Calculated properties

trigonal Ba2Rh in P-3m1
functional: r2SCAN
volume: 43 Å³/atom